Computed values

At the r2SCAN meta-GGA level, Ba2AuZnSn2 (P-6m2, hexagonal) shows a quadrupole coupling size (Zn) of 25.8 MHz and a highest NQR line (Zn) of 7.73 MHz.
At the r2SCAN meta-GGA level, MoNiGa (Imma, orthorhombic) shows a quadrupole coupling size (Ni) of 10.1 MHz, a highest NQR line (Ni) of 5.10 MHz, a field gradient Vzz (Ga) of 3.90 ×10²¹ V/m², a field gradient's asymmetry (Ga) of 0.68, a quadrupole coupling size (Ga) of 16.1 MHz and a highest NQR line (Ga) of 8.66 MHz.
According to r2SCAN meta-GGA, ScCo4Si2 (P42/mnm, tetragonal) has a quadrupole coupling size (Co) of 14.7 MHz, a highest NQR line (Co) of 3.12 MHz, a field gradient Vzz (Si) of -1.58 ×10²¹ V/m² and a field gradient's asymmetry (Si) of 0.65.
According to r2SCAN meta-GGA, ZrCrSi (P4/nmm, tetragonal) has a quadrupole coupling size (Cr) of 1.69 MHz, a highest NQR line (Cr) of 0.847 MHz, a field gradient Vzz (Si) of 0.19 ×10²¹ V/m² and a field gradient's asymmetry (Si) of 0.00.
At the r2SCAN+rVV10 level, Na2Hf2SnTe6 (C2/m, monoclinic) shows a quadrupole coupling size (Hf) of 190 MHz, a highest NQR line (Hf) of 39.6 MHz, a field gradient Vzz (Sn) of -4.03 ×10²¹ V/m² and a field gradient's asymmetry (Sn) of 0.33.
At the r2SCAN meta-GGA level, Mg2Pt5Ge (Pbam) shows a quadrupole coupling size (Ge) of 33.4 MHz and a highest NQR line (Ge) of 5.56 MHz.
At the r2SCAN meta-GGA level, BaCaTi2N4 (P4mm) shows a quadrupole coupling size (Ca) of 1.64 MHz and a highest NQR line (Ca) of 0.352 MHz.
At the r2SCAN meta-GGA level, TiNiAu (I4mm, tetragonal) shows a quadrupole coupling size (Ni) of 12.4 MHz and a highest NQR line (Ni) of 6.22 MHz.